compound	space group	case	theory	result
germylrubidium	R3m	-	r²SCAN+rVV10	net spin moment 0.00 μ_B/atom
BaZn(O₂)₂	F222	-	hybrid DFT (HSE06)	calculated smallest valence-to-conduction band separation at the same k-point 3.98 eV; calculated fundamental gap including spin–orbit effects 3.98 eV; ρ 5.21 g cm⁻³; energy above the convex hull of competing phases 233 meV/atom
PbHfO4	P2/m	temperature: 300	Boltzmann equation in PET-MAD, on a structure that the potential relaxed and DFT didn't	average κL at 300 K (MLIP, BTE) 11.97 W/m-K; phonon thermal conductivity in the direction of highest conductivity at 300 K from Boltzmann transport calculations with an ML potential 14.38 W/m-K; smallest principal value of the MLIP-based BTE lattice thermal conductivity tensor at 300 K 9.57 W/m-K; ratio of largest to smallest principal lattice thermal conductivity at 300 K from the phonon Boltzmann equation with a machine-learnt potential 1.50; mean lattice contribution to the thermal conductivity at 300 K with all elements monoisotopic (Boltzmann equation, machine-learnt potential) 12.01 W/m-K; mean frequency-normalised phonon linewidth at 300 K from MLIP-based Boltzmann transport 1.67 %
CdInGeSb₃	P2₁	-	r²SCANh	net spin moment 0.00 μ_B/atom